First-principles data

Task: estimate the SevenNet-l3i5 (machine-learned potential) result for the (100) surface of AuCu2NiSn2 (C2/m) (19.5 Å film).
Answer: surface energy 0.52 J/m²

Q: What does r²SCAN give for the (010) surface of Ga3NAsSb (Cm) (3.8 Å film)?
A: The surface energy is 0.35 J/m².

Task: estimate the EAM (force field) result for the (110) facet of TaCoNiAl (No. 216) (8.3 Å slab).
Answer: surface energy 1.62 J/m²

Q: What does WC give for the (100) facet of ordered InP0.2As0.8 (No. 44) (8.6 Å slab) (remark: doubtful: it includes the strain energy of another functional's geometry)?
A: The surface energy is 0.57 J/m².

Q: What does r²SCAN+SOC give for the (101) facet of Sc3Rh2Pt (No. 123) (9.1 Å slab) (remark: doubtful: it includes the strain energy of another functional's geometry)?
A: The surface energy is 1.96 J/m².

Q: What does PET-OMAD-S (machine-learned potential) give for the (110) facet of Y5CuGa4 (No. 123) (9.8 Å slab)?
A: The surface energy is 1.03 J/m².

Task: estimate the PBEsol result for the (101) facet of SrMgZn (No. 129) (7.9 Å slab).
Answer: surface energy 0.76 J/m²

Q: What does HSE06 give for the (010) facet of PbSnS2 (No. 59) (8.8 Å slab) (remark: doubtful: it includes the strain energy of another functional's geometry)?
A: The surface energy is 0.20 J/m².

Task: estimate the r²SCAN result for the (110) facet of GaGe2Sb (No. 122) (8.4 Å slab).
Answer: surface energy 0.80 J/m²

Task: estimate the r²SCAN+SOC result for the (110) facet of Pd2B (No. 58) (3.5 Å slab) (remark: doubtful: it includes the strain energy of another functional's geometry).
Answer: surface energy 1.45 J/m²

Q: What does PBEsol give for the (100) facet of IrB2 (No. 59) (6.3 Å slab)?
A: The surface energy is 2.11 J/m².

Task: estimate the PBEsol result for the (110) facet of Rb2TeO2F4 (No. 12) (10.4 Å slab).
Answer: surface energy 0.16 J/m²

Q: What does r²SCAN give for the (110) facet of Ni4CuAl3 (No. 123) (8.1 Å slab)?
A: The surface energy is 1.81 J/m².

Q: What does HSE06 give for the (10-11) surface of Ag2CuAl2 (R-3m) (9.9 Å film) (remark: doubtful: it includes the strain energy of another functional's geometry)?
A: The surface energy is 0.99 J/m².

Task: estimate the PET-MAD-S 1.6 (machine-learned potential) result for the (11-20) facet of AgAl6 (No. 166) (7.2 Å slab).
Answer: surface energy 1.08 J/m²

Task: estimate the PBEsol result for the (001) facet of FeAl (No. 74) (4.1 Å slab).
Answer: surface energy 1.89 J/m²